Computed values

LiLu2NbO6 (No. 146); r2SCAN meta-GGA; total (electronic + ionic) dielectric constant 16.0
NaScAg2Cl6 (R3), +0.75% biaxial strain in the (0001) plane; HSE06+BSE; Eb^exc of the direct-exciton ground state 1.154 eV; optical gap (lowest bright exciton) 3.296 eV; 589 nm refractive index with excitonic contributions included 1.937
CaMgSe2 (No. 166); DFT-LDA; single-crystal elastic constant C13 39.99 GPa; single-crystal elastic constant C33 110.0 GPa; single-crystal elastic constant C44 42.50 GPa; Poisson's ratio (Voigt–Reuss–Hill average) 0.246; longitudinal acoustic velocity (polycrystalline average) 5.216 km/s; polycrystalline shear wave velocity 3.027 km/s
RhGeO4 (Cmmm), +1% uniaxial strain along [010]; MACE-MPA-0 (machine-learned potential); atomic volume 10.5 A^3/atom
YZrTaO6 (P42nm); HSE06 hybrid DFT; theoretical minimum direct band gap 4.970 eV
Au2InO4 (No. 88); SevenNet-0 (machine-learned potential) (remark: doubtful: the cell is unstable against strain in DFT); K0 125 GPa
Sr2MgPbTe4 (P2/m); HISS+SOC; theoretical minimum direct band gap 2.311 eV
delafossite LaCuO2; DFT (PBEsol); total (electronic + ionic) dielectric constant 12.5